ordered Ba0.5Sr0.5TiO3 (#160)
functional: PBE
remark: doubtful: the cell and its end members may not have kept one structure
excess enthalpy over a mechanical mixture of R3m BaTiO3 and R3m SrTiO3: 9.360 meV/atom

Bi2InSbTeSe5 (#8)
functional: PBE+D3(BJ)
V/N: 28.2 Å^3/atom

Fe3Ni (#65)
functional: LDA
net magnetization: 2.04 μ_B/atom

Hf2CoCu (#123), neutral Hf vacancy (VHf), cell size N_atoms = 32
functional: r2SCAN
density of states within about 0.4 eV of the Fermi energy: 0.733 states/eV per atom

ordered GaTe0.5Se0.5 (#160), 2D form, 3 layers thick
functional: LDA
remark: doubtful
IP: 4.78 eV

ordered Mg0.75Zn0.25O(110) (#123), 4.2 Å slab
functional: PBEsol
⟨d_NN⟩: 2.100 Å
separation of the film's two opposite outermost atomic planes: 2.270 Å
minimum nearest-neighbour distance: 2.096 Å

CoPd(001) (#12), 17.5 Å slab
functional: PBEsol
net magnetization: 1.14 μ_B/atom

ordered CuIn0.25Ga0.75O2 (#10), Si dopant on a Ga site (SiGa) (site 1 of 3), 1 of 6 replaced
functional: PBEsol
substitution energy: -0.35 eV

In6AsP2Sb3(10-10) (#157), 6.7 Å slab
functional: MACE-MPA-0 (machine-learned potential)
surface energy per unit area: 0.36 J/m^2

ordered Ta0.5Nb0.5C (#166), neutral Nb vacancy (VNb), 28-atom cell, μ_i = μ_i(pure element)
functional: PBEsol
remark: doubtful: it includes the strain energy of another functional's geometry
defect formation enthalpy ΔH_f: 4.47 eV

pyrite-type OsSe2, Bi dopant on a Se site (BiSe), 1 of 16 replaced
functional: MACE-MPA-0 (machine-learned potential)
substitution energy: 1.70 eV

Li2CdSiO4 (C2221)
functional: revTPSS
remark: doubtful: it includes the strain energy of another functional's geometry
formation energy per atom: -2.16 eV/atom

C15 ZrMo2 (Fd-3m), Hf substituting for Zr, 1 in 8
functional: revTPSS
density of states within about 0.4 eV of the Fermi energy: 0.619 states/eV per atom

Mo3CrN4(10-10) (#164), 12.2 Å slab
functional: PBEsol
remark: doubtful
density of states within about 0.2 eV of the Fermi energy: 0.593 states/eV per atom

Hf2N2O (I4/mmm), neutral N vacancy, 25-atom cell, from the pure elements
functional: PBEsol
defect formation enthalpy ΔH_f: 4.43 eV

CrMoCN(11-20) (#187), 5.5 Å slab
functional: r2SCAN
remark: doubtful
surface energy per unit area: 2.93 J/m^2

Ba2ZrRuO6 (#225)
functional: LAK
calculated band-gap energy: 0.00 eV

W14TaMo (#121)
functional: r2SCAN
formation energy per atom: 0.08 eV/atom

rutile TiO2 (P42/mnm), (001) surface, 4.4 Å film
functional: revPBE
remark: doubtful: it includes the strain energy of another functional's geometry
surface energy per unit area: 1.67 J/m^2
experiment: TiO2 (rutile, P42/mnm): mean surface energy = 2.2 J/m² (calorimetry)

Al2Cu, slab model of the (110) surface, approximately 8 Å thick, with In on the outermost Al sites
functional: PBE
workfunction: 4.17 eV

CsCl-type RuAl(110), 12.5 Å slab
functional: LDA
surface energy per unit area: 2.63 J/m^2

β-MoB (#63), neutral O interstitial defect (O_i), cell size N_atoms = 28
functional: PBEsol
largest host-atom relaxation distance: 0.287 Å

ordered InSbS1.5Te1.5 (#8), 2D form, 1L nanosheet
functional: PBE0@PBE
remark: doubtful
IP: 5.71 eV

hcp Y (P63/mmc), (10-10) surface, 15.6 Å film
functional: r2SCAN
remark: doubtful: it includes the strain energy of another functional's geometry
surface energy per unit area: 1.05 J/m^2